[AM05] ordered Ta₀.₁Nb₀.₉ (P4/mmm), (101) face, film 12.8 angstroms in thickness: calculated band gap = 0.0 eV
[r²SCAN+SOC] Ba-Ca-Pd compound BaCa₃Pd (Pm3̄m), Va_Pd⁰ defect, 40-atom supercell: DOS within ~0.4 eV of E_F = 0.881 states/eV per atom